HSE06 predicts that the (10-10) La₂Pd₆Zn surface in P-3m1 (slab thickness = 9.9 Å) (remark: doubtful: it includes the strain energy of another functional's geometry) has a surface energy of 1.32 J/m².

r2SCAN gives a (101)-cut slab of Hf₃Zn₂In (t_film ≈ 12 Å, surface ∥ parent {301}_tet, Ag replacing the outermost Zn) a work function of 3.80 eV.

mBEEF predicts that the (110) surface of Mg4ZrAg5 in P4/mmm (4.5 Å film) (remark: doubtful: it includes the strain energy of another functional's geometry) has a surface energy of 0.99 J/m².

SevenNet-l3i5 (machine-learned potential) gives the (010) Zr₂Co₂Al surface in Immm (slab thickness = 15.6 Å) a surface energy of 2.01 J/m².

r2SCAN+rVV10 gives substitutional niobium on the molybdenum site in D019 MoCo₃ in P6₃/mmc (1 of 6 replaced) (remark: doubtful: it includes the strain energy of another functional's geometry) a substitution energy of -0.64 eV.

PBEsol gives Ti₂Au₂C in R-3m an energy of formation of -0.61 eV per atom.

r2SCAN predicts that the (100) Zr₂Co₂Sn surface in Cmmm (slab thickness = 7.7 Å) has a mean distance to the nearest neighbour of 2.526 Å, a distance between the film's outermost nuclei of 6.160 Å and a shortest distance between two atoms of 2.458 Å.

LDA predicts that a neutral Ni-on-In antisite (site 1 of 2) in NiIn2Te4 in I-4 (35-atom cell) has a density of states within about 0.4 eV of the Fermi level of 0.751 states/eV per atom.